pristine molybdenum (110) substrate, C atom (bonded to 3 H and C; one of 8 alike) of intact adsorbed Ti(OiPr)4, coverage 0.65 per nm² | r²SCAN+rVV10 | interatomic distance between bonded C and H atoms: 1.09 angstrom | C–C bond length: 1.51 angstrom | height h above the top non-H atom of the adsorbate-free slab: 3.7 angstrom
OH-terminated SiO2(101) (α-cristobalite, single silanols, 4.9 OH nm⁻²), etch step (*O)3SiF + HF(g) + H2O(g) → (*O)2SiF2 + *OH + H2O(g) (HF breaking the Si-O back bond, with H2O as the proton's relay; biaxially strained by -2%), 1.57 nm² cell | r²SCAN+rVV10 | change in perpendicular dipole moment per cell from the starting surface to the end of the step (positive towards the vacuum, any evolved gas removed): -0.03 e Å
an adatom of Cl on the Se face on free-standing monolayer MoSSe (Janus 2H) | rev-vdW-DF2 (remark: not checked against measurements) | binding energy of the free neutral atom to the sheet (positive if bound): 1.12 eV
tetragonal strontium titanium oxide, Au_Ti, charge +1 | r2SCAN | O Bader charge (mean of 6 atoms, 2.0 Å from defect centre): -1.14 e | Sr Bader charge (mean of 8 atoms, 3.4 Å from defect centre): 1.63 e | Bader charge on a single Ti atom at 4.0 Å from the defect centre: 2.29 e | Bader charge on a single O atom at 4.3 Å from the defect centre: -1.30 e | Bader charge on a single O atom at 4.4 Å from the defect centre: -1.30 e
bare bixbyite In2O3(111), surface In atom (bonded to 5 O, and to N of the adsorbate; 1.0 Å below the adsorbate-free surface's top heavy atom; one of 2 alike) beside intact adsorbed SiMe2(NMe2)2, coverage 0.56 per nm² | r²SCAN ΔSCF on r²SCAN+rVV10 geometries (remark: its lab check passed, but had no case like this; its calibration, in a metal, may not carry over) | BE(In 3d5/2) relative to E_vac of the surface prior to adsorption (single-line experimental calibration): 449.48 eV
TaN (tantalum mononitride) [No. 187], I bound to the N vacancy | PBEsol on rescaled r²SCAN geometries (remark: not checked against measurements; the small cell strains the interstitial, raising its energy; the small cell strains the trapped impurity, raising its energy) | log₁₀(N_vac/N_host) for a trapped I fraction of 0.5 at T = 100 °C: -112.0 | log₁₀(N_vac/N_host) for a trapped I fraction of 0.5 at T = 400 °C: -61.9 | log₁₀(N_vac/N_host) for a trapped I fraction of 0.5 at T = 800 °C: -38.6
diamond-cubic germanium [No. 227], Ga_Ge–Ga_Ge, net spin 1 μB at charge -1 and 0 μB at charge -2 | HISS + one-dimensional multiphonon theory with HSE06 coupling (remark: the pair isn't bound at some charges; from an extrapolated curve; other routes probably dominate; near or past the s-wave limit, so it only shows fast capture; such values missed their lab check badly, and real capture can be far faster) | hole trapping cross-section at 300 K, direct multiphonon mechanism, trap charge -2 before capture: 1.2e-13 cm²
substitutional Ta at the Al site of the Σ5 (310)[001] symmetric tilt grain boundary in CsCl-type IrAl, most stable site, one solute atom per 0.85 nm² | r2SCAN | minimum Ta-Ir distance from the solute: 2.72 angstrom | minimum Ta-Al distance from the solute: 3.03 angstrom | Bader charge on the Ta solute atom: 1.71 e | Voronoi volume VV of solute Ta: 16.2 Å³
O vacancy close to the SiO2/Si0.5Ge0.5(001) interface, with unstrained Si0.5Ge0.5, 3.1 Å into the amorphous SiO2 from interface 1, at a site bonded to 2 Si | HSE06 (remark: one site in one model; one charge is only metastable; not converged with the cell's size; this method missed its lab check) | (+2/0) charge transition level above the VBM of amorphous SiO2: 2.65 eV | energy from the +2/0 transition level up to the amorphous SiO2 CBM: 4.82 eV
the reaction Co(CO)3(NO)* → Co(CO)3* + NO* on Si-terminated CoSi2(111) precovered with 2.7 N(CH3)2 per nm², 1.12 nm² cell | harmonic transition-state theory on optB88-vdW//rev-vdW-DF2 (remark: the same calculation in rev-vdW-DF2 missed its lab check on clean surfaces' barriers; any barrier to entering the layer is left out; DFT didn't follow the whole path; may be too fast, as any rise to the separated fragments isn't counted) | log10(sr) at 300 °C, with sr the reactive sticking coefficient without blocking by the layer: -0.4
the reaction ZrF2* + H* → ZrF* + HF* on Al-terminated D023-ZrAl3(110) | r²SCAN+rVV10//rev-vdW-DF2 (remark: the same calculation in rev-vdW-DF2 missed its lab check; the saddle is only one stage's, and another may be higher; DFT didn't follow the whole path) | barrier height from the separately adsorbed reactants: 2.43 eV
4H-carborundum, Ru_i, 4H polytype, charge -1, spin 1/2, about C1 symmetry, nucleus: Si with 4 C at 1.86 to 2.00 Å and 1 Ru at 2.29 Å, 2.29 Å from the atom with the most spin | PBEsol on HSE06 geometries (remark: the isotropic part lacks core polarization) | ²⁹Si a_iso: 9.02 MHz | ²⁹Si anisotropic hyperfine parameter b (with A∥ = a + 2b): -0.39 MHz
hydrogen-passivated Si0.5Ge0.5(100)-2×1 surface (one H on each dimer atom), Cl atom (in Cl3Si; bonded to Si; one of 3 alike) of the adsorbed product of the step Si-H* + SiCl4 → Si-SiCl3* + HCl, coverage 0.82 per nm² | HSE06 ΔSCF on r²SCAN+rVV10 geometries (remark: not checked against measurements; one random arrangement of the alloy; the product may have lower forms) | Cl 2p3/2 binding energy shift relative to Cl bonded to Si in gas-phase SiCl4: -2.33 eV
the aqueous conversion of [La(C10H12N2O8)(H2O)3]⁻ (roughly capped square antiprismatic, singlet, ligand bound by 2 amine N and 4 carboxyl O) to [La(C10H12N2O8)(H2O)]⁻ (pentagonal bipyramidal, singlet, ligand bound by 2 amine N and 4 carboxyl O), balanced by liquid water; ligand, in any protonation state: ethylenediaminetetraacetate | LC-ωPBE-D3(BJ)/SMD//B3LYP-D4 with no outer waters (remark: not checked against measurements) | standard free energy change ΔG° at 25 °C: -22.3 kJ/mol
H interstitial in 1:1:1 (In:Ga:Mg) amorphous In-Ga-Mg oxide, 154-atom sample no. 1, Fermi level at the conduction band minimum, against ½H2 | HISS (remark: a learned potential made the glass; not checked against measurements) | formation energy at the most stable site in charge state -1 (hydride only at charge -1): 0.09 eV
gaseous Bi(SH)2, name: bis(sulfanyl)bismuth | binary-encounter-Bethe (BEB) theory on G0W0 levels//ωB97X-D3(BJ) (remark: not checked against measurements) | electron energy at the ionization cross section maximum: 54 eV
F-covered monoclinic HfO2(-111), 18.3 F atoms/nm², reaction Hf* + 4 F* + CH3CN(g) → Hf vacancy + HfF4(CH3CN)(g) at a top Hf atom (originally bonded to 6 F; already out on the surface, 6.3 Å from its lattice site), in a rebuilt form of the surface, 1.31 nm² cell | ωB97M-V//r²SCAN+rVV10 (remark: not checked against measurements; the surface has many rebuilt forms, and lower ones may exist; the surface is metastable, as it has a lower form) | energy of the overall reaction per atom removed: 1.76 eV
reaction MoO2Br2* → MoOBr2* + O* on Si-terminated tetragonal MoSi2(112) precovered with 6.5 CH3 per nm², 1.24 nm² cell | RPBE//rev-vdW-DF2 (remark: the layer has a lower arrangement that the search missed; the saddle has no imaginary mode on a rigid slab; the surface itself rearranges; the layer rearranges into a higher form than its reference, and a lower one may exist; may include a further rebuilding of the surface) | transition-state level on the energy profile, with the gas-phase reactant as zero: 1.66 eV | ETS(covered) − ETS(clean), both relative to the gas phase: 2.70 eV
Ni3Si (trinickel silicide) [No. 221], S bound to the Ni vacancy, S next to 11 Ni and 1 Si, one Si atom moved from its own site to a site of Ni | r2SCAN | lowest of the three local vibrational mode energies of S (host atoms fixed): 16 meV | S vibrational energy ħω (middle of three modes, frozen host lattice): 25 meV | highest S vibrational frequency ħω in the rigid-lattice approximation: 29 meV
layered hexagonal (held flat) AlN with P on 2.08% of the anion sites, stress-free, Al48PN47 cell | LDA (remark: the same calculation in HSE06 missed its lab check) | computed bandgap energy (counting any defect levels): 3.23 eV
the reactant complex of the gas-phase protolysis SnCl4 + (CH3)2NNH2 → Sn(CH3N(CH3)NH)Cl3 + HCl, singlet | ωB97X-D3(BJ) | scissile Sn–Cl bond distance: 2.33 angstrom | Mayer bond order (MBO) of the Sn–Cl bond cleaved during the reaction: 0.91 | scissile H–N bond distance: 1.02 angstrom | Mayer bond order (MBO) of the H–N bond cleaved during the reaction: 0.97 | Sn-N bond distance (bond that forms during the reaction): 2.34 angstrom | Mayer bond order for the tin–nitrogen bond established in the course of the reaction: 0.51
reaction CH3OH* → CH3* + OH* on Ru(10-15) precovered with 1.2 chd per nm², 1.69 nm² cell, chd: 1,3-cyclohexadiene | RPBE//rev-vdW-DF2 (remark: the clean surface was searched harder than the layer; the clean surface's cell may differ in width) | ETS(covered) − ETS(clean), both relative to the gas phase: 0.45 eV
(2×1)-reconstructed Si(100) surface with each dimer atom capped by a single Br, etch step (*Si)2(*SiBr)SiBr + HF(g) → (*Si)2SiBrF + *SiHBr (HF breaking the Si-Si dimer bond), 1.18 nm² cell | r²SCAN+rVV10 | zero-point energy term ΔZPE in the reaction barrier from the adsorbed state: -0.12 eV | ZPE correction to ETS (referenced to the separated reactants): -0.07 eV | change in zero-point energy upon adsorption, before reaction: 0.05 eV | ZPE correction to ΔE_rxn (product relative to separated reactants): 0.03 eV
wurtzite GaN [P63mc], In on Ga's site next to Zn on Ga's site, charge 0, spin 1/2, about Cs symmetry, nucleus: In with 4 N at 2.10 to 2.12 Å, part of the defect, 5.0 Å from the atom with the most spin | PBEsol on HSE06 geometries | e²Qq/h of ¹¹⁵In: 34.4 MHz | net unpaired spin inside the atomic Voronoi polyhedron: 0.004 electrons
OH-terminated amorphous InGaZnO4 (6.9 OH nm⁻²), C atom (bonded to H and 2 C; C-C 1.41 to 1.42 Å) of intact adsorbed Pt(MeCp)Me3, coverage 0.86 per nm² | r²SCAN+rVV10 (remark: one small patch, and a learned potential made the glass; the surface is metastable, as it has a lower form; partly dissociated, with a bond stretched by over 18%; a bond of the surface opens) | interatomic distance between bonded C and H atoms: 1.08 angstrom | height h above the top non-H atom of the adsorbate-free slab: 1.8 angstrom
OH-terminated amorphous Ta2O5 (4.7 OH nm⁻²), reaction O-TiCl3* + H2O → O-TiCl2(OH)* + HCl (co-reactant's ligand exchange; following O-H* + TiCl4 → O-TiCl3* + HCl; the grafted Ti is bonded to two O and one OH of the surface), 1.27 nm² cell | r²SCAN+rVV10 (remark: one patch of a glass that a learned potential made) | vibrational zero-point contribution to the energy barrier from the adsorbed state: -0.03 eV | ΔZPE‡ relative to the separated reactants: 0.08 eV | ZPE contribution to the adsorption energy of the intact reactant: 0.11 eV | ΔE_ZPE of reaction, separated products minus separated reactants: -0.06 eV
interstitial O near SiO2 on polar GaN faces, 3.0 Å into the GaN from interface 1, the Ga face, (0001), of GaN against SiO2, bonded to 4 Ga at charge +2, bonded to 3 Ga + 1 N at charge 0 | r2SCAN (remark: one site in one model; includes a wider rearrangement of the stack; the defect moves or rebonds away from this site; the same calculation in HSE06 missed its lab check) | (+2/+1) charge transition level above the VBM of GaN: 0.86 eV | (+1/0) charge transition level above the VBM of GaN: 1.80 eV
amorphous In-Zn oxide (In:Zn = 1:2), In atom (bonded to 6 O; to 5 O without the defect; 2.68 Å from the defect) at interstitial H (charge -1; as a hydroxyl; nearest metals Zn at 2.4 Å, In at 2.5 Å, Zn at 2.6 Å, In at 2.7 Å and Zn at 2.7 Å) | r2SCAN (remark: not checked against measurements; a learned potential made the glass; it may ionize in a larger cell; metals trap two of the electrons, and in HSE06 such forms are almost never as stable as charge +1; without the cell's charged background, about 0.2 eV higher per unit of positive charge; with the core hole its sign may differ) | initial-state chemical shift of the In 1s binding energy from its mean in the defect-free film: 0.16 eV | initial-state contribution to the In 1s binding energy shift, referenced to the same atom with no defect present: -0.12 eV
amorphous Ga-Zn-O with Ga:Zn = 1:1, Ga atom (with a share of the trapped electrons; neighbours O at 1.85, 1.86 and 2.13 Å; nearest metal Ga at 2.41 Å; 2.76 Å from the defect) at interstitial H (charge -1; as a hydroxyl; nearest metals Zn at 2.2 Å, Zn at 2.5 Å, Ga at 2.7 Å, Ga at 2.8 Å and Ga at 3.0 Å) | r²SCAN ΔSCF (remark: not checked against measurements; a learned potential made the glass; metals trap two of the electrons; without the cell's charged background, about 0.2 eV higher per unit of positive charge) | core-electron binding energy shift ΔCEBE of Ga 2p from the Ga mean in the defect-free film: -0.70 eV
CHCCC adsorbed on RuAl(110) exposing both Al and Ru atoms | rev-vdW-DF2 (remark: this method missed its lab check) | formation energy (reference species: CH4(g), H2(g)): 5.51 eV
elementary step Co(CH2CHCH2)(CO)3* → Co(CH2CHCH)(CO)3* + H* on CoSi(100) (Co/Si termination, CH2CHCH2 precoverage 2.6 nm⁻²), 1.56 nm² cell | optB88-vdW//rev-vdW-DF2 (remark: the same calculation in rev-vdW-DF2 missed its lab check on clean surfaces' barriers; any barrier to entering the layer is left out) | transition-state level on the energy profile, with the gas-phase reactant as zero: -0.87 eV
pristine W(110) slab, gain peak (mostly the N-H stretch of NH bonded to C and two W) in the infrared difference spectrum (after less before, reacting groups only, field normal to the surface, 20 cm-1 line width) of the step aniline → NHPh* + H* (aniline dissociates at a bond to H), 1.1 nm² cell | r²SCAN+rVV10 (remark: not checked against measurements; the product may have lower forms) | IR intensity gain per cell, expressed as a single line of equal peak height: 3.4 km/mol